Calculated properties

crystal	system	method	remark	result
monolayer MoS2, after replacing 5.7 S per nm² by O	removal of one surface atom as MoO3(g), 1.40 nm² cell	HSE06//r2SCAN+rVV10	not checked against measurements; an upper bound	energy required for removal at the least strongly held site found, any ligands being taken from the surface 11.54 eV
gaseous CrO2Me2	name: dimethyldioxochromium	ωB97X-D3(BJ)	-	net Hirshfeld charge on the Cr atom 0.72 e; Hirshfeld atomic charge of each O -0.30 e; Hirshfeld charge q(CH3) of each methyl ligand -0.06 e
organosilicate glass (SiCOH) with two methyl groups to three Si (modelled as Si27C18O45H54)	reaction Si-CH3 + H2O → Si-OH + CH4 of one molecule with one Si-CH3 bond, at one 1.84 Å bond picked as typical, with the attacked Si bonded to 3 O and 1 C, and the leaving C to 3 H and 1 Si at angles of 109°, 110° and 113° to the bond, with the molecule beside it, before it reacts	r2SCAN+rVV10	the glass is a bond-switching model	distance between the attacked Si and the leaving C 1.84 Å; d(Si–O) between the attacked atom and the O from the molecule 3.39 Å; distance between the O of the molecule and the transferred H 0.97 Å; d(C_leaving–H_transferred) 3.98 Å
monoclinic hafnium oxide	As_Hf center, net magnetization 1 μB (q = -2), 0 μB (q = -3)	DD-r2SCAN + one-dimensional multiphonon theory with HSE06 coupling	one charge is never the lowest (negative U); the same atoms are lower as another defect; such values missed their lab check badly, and real capture can be far faster	direct multiphonon electron capture cross-section at 300 K, charge state -2 3e-18 cm²